{"formula": "orthorhombic ReW3 (010) surface", "sg": "#71", "case": "film 4.4 angstroms in thickness", "xc": "EAM (force field)", "surface energy σ [J/m2]": 2.29}
{"formula": "monoclinic ordered PdGe0.5Si0.5 (100) surface", "sg": "#4", "case": "film 9.9 angstroms in thickness", "xc": "PW91", "remark": "doubtful: it includes the strain energy of another functional's geometry", "surface energy σ [J/m2]": 0.61}
{"formula": "AuCuAl4", "sg": "I422", "case": "(100) surface, 6.2 Å film", "xc": "PET-OMAD-S (machine-learned potential)", "surface energy σ [J/m2]": 1.18}
{"formula": "rhombohedral ordered In0.5Ga0.5P0.5Sb0.5 (11-20) surface", "sg": "#160", "case": "film 8.6 angstroms in thickness", "xc": "PET-OMat-S (machine-learned potential)", "surface energy σ [J/m2]": 0.23}
{"formula": "chalcopyrite SnMgAs2 (110) surface", "case": "film 6.5 angstroms in thickness", "xc": "SevenNet-0 (machine-learned potential)", "surface energy σ [J/m2]": 0.49}
{"formula": "L11 NiCu", "sg": "R-3m", "case": "(10-10) surface, 5.7 Å film", "xc": "optB88-vdW", "remark": "doubtful: it includes the strain energy of another functional's geometry", "surface energy σ [J/m2]": 2.41}
{"formula": "rutile titania (001) surface", "case": "film 5.8 angstroms in thickness", "xc": "DFT (LDA)", "surface energy σ [J/m2]": 1.39, "observed": "TiO2 (rutile, P42/mnm): mean surface energy = 2.2 J/m² (surface enthalpy)"}
{"formula": "hexagonal InMo3Se3 (10-10) surface", "sg": "#176", "case": "film 15.2 angstroms in thickness", "xc": "DFT-PBEsol", "remark": "doubtful", "surface energy σ [J/m2]": 0.09}
{"formula": "trigonal ordered CuIn0.5Ga0.5O2 (10-10) surface", "sg": "#164", "case": "film 5.4 angstroms in thickness", "xc": "DFT-PBEsol", "surface energy σ [J/m2]": 0.65}
{"formula": "hexagonal PtRu (11-20) surface", "sg": "#187", "case": "film 9.6 angstroms in thickness", "xc": "LDA (VWN)", "remark": "doubtful: it includes the strain energy of another functional's geometry", "surface energy σ [J/m2]": 2.91}
{"formula": "tetragonal ordered Ga0.5Al0.5P (100) surface", "sg": "#115", "case": "film 13.6 angstroms in thickness", "xc": "DFT-PBE", "surface energy σ [J/m2]": 0.82}
{"formula": "HfZrO4", "sg": "Pc", "case": "(010) surface, 15.7 Å film", "xc": "DFT-PBE", "remark": "doubtful: it includes the strain energy of another functional's geometry", "surface energy σ [J/m2]": 1.19}
{"formula": "orthorhombic Al2GaPAs2 (010) surface", "sg": "#44", "case": "film 6.0 angstroms in thickness", "xc": "LAK", "remark": "doubtful: it includes the strain energy of another functional's geometry", "surface energy σ [J/m2]": 0.97}
{"formula": "L10-ordered GaMn (110) surface", "case": "film 7.7 angstroms in thickness", "xc": "DFT-r2SCAN", "remark": "doubtful: it includes the strain energy of another functional's geometry", "surface energy σ [J/m2]": 1.27}
{"formula": "tetragonal Pb4AuRh (100) surface", "sg": "#97", "case": "film 7.1 angstroms in thickness", "xc": "PET-OMAD-S (machine-learned potential)", "surface energy σ [J/m2]": 0.45}
{"formula": "C49 hafnium disilicide (110) surface", "case": "film 7.1 angstroms in thickness", "xc": "PW91", "remark": "doubtful: it includes the strain energy of another functional's geometry", "surface energy σ [J/m2]": 1.91}